DFT results

According to r²SCAN, Ga1 Zr2 in I4/mcm, #140 has an electrical resistivity at 300 K of 39.0 μΩ·cm. According to r²SCAN, C15b MgCu4Sn has an electrical resistivity at 300 K of 9.7 μΩ·cm.